r²SCAN predicts that the point defect B_{O} in MgO (magnesium oxide) (neutral, 3 unpaired electrons) has a distance of the boron atom from its nominal lattice position of 0.00 Å.